{"compound": "tetragonal VRhIrGa", "space_group": "I4̄m2", "method": "DFT (r2SCAN)", "ħω_p (intraband, unscreened) [eV]": 3.73, "lowest of the three principal unscreened plasma energies [eV]": 2.57, "position of the lowest plasmon resonance [eV]": 13.81, "fraction of incident sunlight absorbed by an opaque specimen [%]": 42, "visible transmittance T_vis at a film thickness of 10 nm [%]": 12, "spectral width of the indefinite-permittivity range [eV]": 0.00}
{"compound": "Sc2AgSi2", "space_group": "P4/mbm", "method": "DFT (r2SCAN)", "ħω_p (intraband, unscreened) [eV]": 3.66, "lowest of the three principal unscreened plasma energies [eV]": 3.50, "position of the lowest plasmon resonance [eV]": 15.67, "fraction of incident sunlight absorbed by an opaque specimen [%]": 49, "visible transmittance T_vis at a film thickness of 10 nm [%]": 28, "spectral width of the indefinite-permittivity range [eV]": 0.00}